transition-state theory on ωB97M-V//r2SCAN+rVV10 predicts that HfCl4 adsorbed on a full inhibitor layer of phenylphosphonic acid (bound by PhPO3H2 + OH* → PC6H5O3* + H* + H2O; 3.3 per nm²) on a-HfO2 with a surface OH coverage of 6.7 per nm² (simulation cell cross-section 1.19 nm²) (remark: not checked against measurements; it binds more strongly between the inhibitors; one patch of a glass that a learned potential made; rates may be too high at low temperature; with estimated vibrations) has a molecular desorption activation energy from the local Arrhenius slope at 250 °C of 1.39 eV, a 150 °C rate constant for desorption as the intact molecule, as log10(k/s⁻¹) of 2.1, a 250 °C rate constant for desorption as the intact molecule, as log10(k/s⁻¹) of 5.3 and a 350 °C rate constant for desorption as the intact molecule, as log10(k/s⁻¹) of 7.5.